{"compound": "rocksalt-structured Al0.75Sc0.25N with substitutional Lu at a cation fraction of 12.5%", "system": "fully relaxed Al30Sc12Lu6N48 supercell, one special quasi-random structure", "method": "r2SCAN+rVV10", "mean Bader net atomic charge on aluminum [e]": 2.52, "mean Bader net atomic charge on scandium [e]": 1.89, "mean Bader net atomic charge on lutetium [e]": 1.93, "mean Bader net atomic charge on nitrogen [e]": -2.29}
{"compound": "elementary step *SiCl4 → *SiCl3 + *Cl on the Ni/Si-terminated (010) facet of NiSi in the cell setting with b < a < c", "method": "harmonic transition-state theory on RPBE//rev-vdW-DF2", "remark": "the reactant is unbound in this method, so this means little", "log10 of the forward rate constant in s⁻¹ at 200 °C": 3.6, "log10 of the forward rate constant in s⁻¹ at 300 °C": 5.1, "log10 of the forward rate constant in s⁻¹ at 400 °C": 6.2}
{"compound": "a-InGaZnO4", "system": "O atom (bonded to 1 In, 1 Ga and 1 Zn; 3.99 Å from the defect) at interstitial H (charge +1; as a hydroxyl; nearest metals In at 2.6 Å, Ga at 2.7 Å, Zn at 2.7 Å, Zn at 2.8 Å and Ga at 3.0 Å)", "method": "LAK on r2SCAN geometries", "remark": "such values missed their lab check; a learned potential made the glass", "¹⁷O quadrupole coupling constant (C_Q) [MHz]": 2.24}
{"compound": "hydroxylated α-Al2O3(0001) (15.3 bridging OH/nm²)", "system": "Cl atom (in Cl2HSi; bonded to Si; accepting an H bond from O; one of 2 alike) of the adsorbed product of the step O-H* + SiHCl3 → O-SiHCl2* + HCl, θ = 0.73 nm⁻²", "method": "r2SCAN ΔSCF on r2SCAN+rVV10 geometries", "remark": "not checked against measurements; the product may have lower forms", "Cl 2p3/2 CLS vs. Si-bonded Cl in gas-phase SiHCl3 [eV]": -2.50, "Cl 2p3/2 XPS shift due to initial-state effects, relative to Si-bound Cl in SiHCl3 vapor [eV]": -1.53, "final-state term of ΔBE(Cl 2p3/2) vs. gas-phase SiHCl3 (reference Cl bonded to Si) [eV]": -0.97}
{"compound": "Ca and Ta co-doped wurtzite GaN (8.33% and 4.17% of cation sites, respectively)", "system": "zero stress, one Ga42Ca4Ta2N48 special quasirandom structure (SQS), single-domain", "method": "DFT (PBEsol)", "remark": "the same calculation in r2SCAN+rVV10 missed its lab check", "d33 [pm/V]": 4.8, "d31 [pm/V]": -2.2, "d15 [pm/V]": -3.7, "substrate-clamped piezoelectric response d33,f along c [pm/V]": 3.27}
{"compound": "bare Cu(111)", "system": "F atom (bonded to 2 Cu of the surface) of intact adsorbed IF5, coverage 1.14 per nm²", "method": "r2SCAN+rVV10", "remark": "partly dissociated, with a bond stretched by over 18%", "minimum F–Cu bond distance to the substrate [Å]": 2.10, "maximum bond length r_max(F–Cu_surf) [Å]": 2.11, "z − z(top heavy atom of the adsorbate-free surface) [Å]": 1.7}
{"compound": "one chromium atom on a suspended hexagonal BN single layer containing a double vacancy", "method": "r2SCAN+rVV10", "remark": "this method missed its lab check", "binding energy at the global-minimum site with respect to the free atom, positive if bound [eV]": 6.69, "E_TS − E_free atom for penetration through the sheet [eV]": -6.52, "E_f at the lowest-energy site (μ_Cr = bulk Cr) [eV]": -2.94, "energy relative to bulk Cr at the transition state for passing through [eV]": -2.77, "lowest-energy-site energy with respect to an adatom on the pristine monolayer [eV]": -6.43, "energy change from an adatom on the pristine sheet to the transition state for crossing the sheet [eV]": -6.26}
{"compound": "first saddle point on the reaction path for Si–O bond rupture by NH3 in water-solvated Si(OSiH3)F2-OSiH3 (cluster model for SiO2)", "system": "3 further explicit waters, etchant at 1 mol/L, associative path; at this point: Si-N forms", "method": "B3LYP-D4/C-PCM", "Si–O(leaving group) distance [Å]": 1.598, "abs(ν_imag) [cm^-1]": 49, "d(Si–N) of the forming bond [Å]": 2.730, "∠(incoming group···central atom–leaving group) [deg]": 81}
{"compound": "Nb (niobium)", "system": "Ru substitutional", "method": "DFT (PBEsol)", "remark": "this method missed its lab check", "isotropic elastic dipole (positive for lattice expansion) [eV]": -5.9}
{"compound": "the reactant complex of the gas-phase ligand exchange Ta((CH3)3CN)(N(CH3)2)3 + AlH3 → TaH((CH3)3CN)(N(CH3)2)2 + AlH2(N(CH3)2)", "system": "singlet", "method": "PW6B95-D3(BJ)//ωB97X-D3(BJ)", "remark": "not checked against measurements", "H − H(separated reactants) at 298 K [kJ/mol]": -174.7}
{"compound": "dissociative electron ionisation of an isolated TaH molecule (products: Ta, H⁺, 2 e⁻)", "method": "ωB97M-V//ωB97X-D3(BJ)", "remark": "not checked against measurements; a ground state's spin is unsure; an atom's spin-orbit lowering may be too small", "thermodynamic threshold energy at 0 K [eV]": 15.78}
{"compound": "Ge (germanium)", "system": "H interstitial defect adjacent to a C substitutional, spin magnetic moments of 1 and 0 μB in charge states 0 and -1, respectively, metastable in charge state 0", "method": "HSE06 + one-dimensional multiphonon theory", "remark": "it has rearranged away from the named sites; from an extrapolated curve; near or past the s-wave limit, so it only shows fast capture; such values missed their lab check badly, and real capture can be far faster", "direct NMP hole capture cross section, 300 K, charge state -1 [cm²]": 1.3e-13, "direct NMP hole capture cross section, 150 K, charge state -1 [cm²]": 1.5e-13, "direct NMP hole capture cross section, 450 K, charge state -1 [cm²]": 1e-13, "hole trapping coefficient at room temperature via direct multiphonon emission, trap charge state -1 prior to capture [cm³/s]": 2.5e-06, "activation energy of the hole capture cross section near 300 K for charge state -1 [eV]": -0.01}
{"compound": "Si (silicon)", "system": "H interstitial defect adjacent to a C interstitial defect, overall spin moment 1 μB when the defect charge is 0, 0 μB when it is -1", "method": "HISS", "remark": "such values missed their lab check", "Franck-Condon photoionization energy for electron release from charge -1 [eV]": 0.29, "vertical emission energy for recombination of a valence band hole with the defect in charge state -1 [eV]": 1.13}
{"compound": "the gas-phase ion-pair formation e⁻ + TaH2F3 → TaH2F2⁺ + F⁻ + e⁻", "method": "CCSD(T)//ωB97X-D3(BJ)", "remark": "not checked against measurements", "thermodynamic threshold energy at 0 K [eV]": 10.49}
{"compound": "vacuum-separated ZrO2 (110) slab containing 6 cation planes and constructed from the tetragonal structure (space group P42/nmc)", "system": "indices for (a, b, c) = (3.6, 3.6, 5.2) Å, 2 NH3(ads) per 26 Å² on each side", "method": "r2SCAN+rVV10", "remark": "not checked against measurements; it may have no barrier to the lower form; sensitive to the arrangement of H; only metastable; the k-mesh can miss a band edge", "electron affinity E_vac − E_C (bulk E_C, avg. of both faces) [eV]": 0.90}
{"compound": "gas-phase dissociation SnMe3F⁺ → SnMe2F⁺ + CH3", "method": "ωB97M-V//ωB97X-D3(BJ)", "remark": "not checked against measurements", "D(0 K) [eV]": 0.81}
{"compound": "the reaction N2H4* + O* → NH2NH* + OH* on Ru(0001) precovered with 11.8 O per nm²", "system": "1.02 nm² cell", "method": "optB88-vdW//rev-vdW-DF2", "remark": "the same calculation in rev-vdW-DF2 missed its lab check on clean surfaces' barriers; the barrier may be too low, as DFT didn't follow the whole path", "reaction barrier referenced to the separately adsorbed reactants [eV]": 0.89, "activation energy of the reverse reaction from the separately adsorbed products [eV]": 1.16, "transition-state energy relative to that on the clean surface, both referenced to the gas phase [eV]": 1.73}
{"compound": "Hf(OEt)4 adsorbed on β-Si3N4(0001) with 6.0 NH2 and 6.0 NH per nm²", "system": "0.67 intact molecules per nm²", "method": "ωB97M-V//r2SCAN+rVV10", "remark": "not checked against measurements; counts from the monomer, though the vapour can be largely dimers", "adsorption energy E_ads (negative = exothermic) [eV]": -1.47}
{"compound": "decomposition of chemisorbed or physisorbed AlCl2 to surface-bound AlCl and Cl on Al/Ir-terminated IrAl(110)", "method": "rev-vdW-DF2", "remark": "this method missed its lab check", "intrinsic activation energy of the surface step, from the adsorbed reactant [eV]": 0.27}
{"compound": "amorphous phase of In-Ga-Zn-O with 5:1:3 cation stoichiometry", "system": "In atom (bonded to 6 O at 2.07 to 2.37 Å), quenched, defect-free, sample ID 4", "method": "LAK on r2SCAN geometries", "remark": "such values missed their lab check, which had only other elements; a learned potential made the glass", "¹¹⁵In quadrupolar coupling constant C_Q [MHz]": 257}
{"compound": "one S atom filling a single W vacancy 3.1 Å beneath the Si-terminated (112) facet of tetragonal-phase WSi2", "system": "off-site relaxation of S", "method": "rev-vdW-DF2", "remark": "this method missed its lab check on pure metals", "formation energy of substitutional S on the W site relative to H2S(g) − H2(g) and W(s) [eV]": 3.12, "energy change on moving the impurity to this site from an equivalent site 5.1 Å below the surface [eV]": -0.81}
{"compound": "Ag (silver)", "space_group": "Fm-3m", "system": "substitutional In-Rh pair (both on Ag sites), separated by 5.05 Å, their lattice sites by 5.03 Å, 2 host atoms adjacent to both, 108-site supercell", "method": "r2SCAN meta-GGA", "change in relaxation volume upon pair formation [Å3]": 0.4, "max. displacement of a matrix atom [Å]": 0.05, "QTAIM atomic charge q(In) [e]": 0.47, "closest In-Ag contact [Å]": 2.92, "off-centre shift of indium relative to its lattice site [Å]": 0.00, "QTAIM atomic charge q(Rh) [e]": -0.23}
{"compound": "gas-phase reaction ZrCp(OtBu)3 → ZrCp(OtBu)2 + OtBu", "method": "ωB97M(2)//PBE0-D3(BJ)", "remark": "not checked against measurements", "BDE at 298 K [kJ/mol]": 458.6}
{"compound": "gaseous RuCpI(CO)2", "method": "ωB97X-D3(BJ)", "electric dipole moment [D]": 5.83}